## AgAu2 intermetallic (Cmcm, no. 63), +0.5% biaxial strain in the (001) plane
PET-MAD-S 1.6 (machine-learned potential) results
strain energy per atom: 0.238 meV atom⁻¹
average in-plane stress (tensile positive): 0.418 GPa

## Sn2Si3Ge5 (Imm2), +1% biaxial strain in the (001) plane
DFT (PBE) results
strain energy per atom: 1.571 meV atom⁻¹
average in-plane stress (tensile positive): 1.087 GPa